DFT results

PBEsol run on NbCo3 in P3m1, neutral Co vacancy (site 3 of 5), 36-atom cell (remark: not the ground state) finished: DOS within ~0.4 eV of EF = 1.387 states/eV per atom, near-EF spin polarization = -21.09 %, total magnetic moment per cell = 14.94 Bohr magnetons, largest on-site spin moment = 1.232 Bohr magnetons
HSE06 run on Ni3Pt3Fe7Mn in #99 finished: DOS within ~0.4 eV of EF = 0.408 states/eV per atom, near-EF spin polarization = -45.39 %, largest on-site spin moment = 3.935 Bohr magnetons
PBEsol run on Fe3Sn, (10-10) film, about 9 Å thick, with Ga for the outermost Sn finished: nearest-neighbor distance averaged over all atoms = 2.414 angstrom, thickness between the outermost atoms = 7.407 angstrom, nearest-neighbour separation between a substitutional atom and the host film = 2.543 angstrom
MACE-MPA-0 (machine-learned potential) run on rutile ruthenium oxide(100) surface, 4.5 Å film finished: surface energy per unit area = 1.32 J/m^2
LAK run on B20 ruthenium monosilicide, Li dopant on a Si site, 1 in 16 (remark: doubtful: it includes the strain energy of another functional's geometry) finished: energy of substitution = 1.36 eV
LDA run on Pt3Ca4 in #166, neutral Pt interstitial, 28-atom cell finished: DOS within ~0.4 eV of EF = 0.320 states/eV per atom
MGGAC run on Th7Te12 in #174, neutral Te vacancy (site 3 of 4), 38-atom cell finished: DOS within ~0.4 eV of EF = 0.384 states/eV per atom
PBEsol run on Zn2Ag7Ca3 in #12, neutral Zn vacancy, 36-atom cell, from the pure elements (remark: doubtful) finished: formation enthalpy = 0.79 eV
HSE06 run on ZnSc3N in #167 finished: computed Eg = 0.00 eV
r²SCAN+D3(BJ)-ATM run on Al3Ga5P5As3 in #6, neutral antisite Ga on the As sublattice (site 1 of 3), 32-atom cell (remark: doubtful: the moment doesn't fit the electron count, so bands are partly filled on this k-mesh) finished: total magnetic moment per cell = 0.505 Bohr magnetons, largest on-site spin moment = 0.067 Bohr magnetons
HISS run on HfCu2S3(010) surface in #11, 9.1 Å film finished: computed Eg = 1.48 eV
PBEsol run on In5MgSe8 in #119, neutral Se vacancy (next to 3 In and 1 Mg), 28-atom cell finished: DOS within ~0.4 eV of EF = 0.211 states/eV per atom
HSE06 run on InBa3Sb2O9 in #164, neutral O vacancy (next to 1 In and 1 Sb), 45-atom cell, from the pure elements (remark: doubtful: it includes the strain energy of another functional's geometry) finished: formation enthalpy = 3.12 eV
HSE06 run on W4Se2STe5 in #8 finished: computed Eg = 1.10 eV
BEEF-vdW run on Rh2MnTeO8 in #10, neutral interstitial He atom, 24-atom cell finished: DOS within ~0.4 eV of EF = 0.373 states/eV per atom, near-EF spin polarization = -2.60 %, total magnetic moment per cell = 5.307 Bohr magnetons, largest on-site spin moment = 2.469 Bohr magnetons
optB88-vdW run on L12 trinickel aluminide, Sb dopant on an Al site, 1 in 8 (remark: doubtful: the average over energy may be far from the value at the Fermi level itself, and can even change the other way) finished: near-EF spin polarization = -18.01 %
MACE-MPA-0 (machine-learned potential) run on Ru2SrGeAs in #107, Cu dopant on a Ru site, 1 in 10 finished: energy of substitution = 0.76 eV
PBEsol run on BeGeSb2(110) surface in #122, 4.1 Å film finished: computed minimum direct band gap = 0.872 eV
rev-vdW-DF2 run on BiSc2S(11-20) surface in #166, 3.8 Å film finished: E_vac − EF = 3.87 eV
PBEsol run on FeCo4Ni in P3m1 finished: mean atomic volume = 10.5 Å^3/atom
optB88-vdW run on Al5Rh4Ta in #123 (remark: doubtful: it includes the strain energy of another functional's geometry) finished: E_f = -0.81 eV atom⁻¹
PBEsol run on VTiGe(001) surface in #129, 7.0 Å film finished: surface energy per unit area = 2.14 J/m^2
PBEsol run on ZnCd6Te7 in #160 finished: lattice parameter along the a axis = 4.543 angstrom, unit-cell parameter c = 78.13 angstrom
WC run on TlLuPo2(11-20) surface in #166, 8.8 Å film (remark: doubtful: it includes the strain energy of another functional's geometry) finished: surface energy per unit area = 0.47 J/m^2